Computed values

DFT (r2SCAN) run on A15 V3Pt in Pm-3n, #223 finished: formation energy per atom = -0.49 eV/atom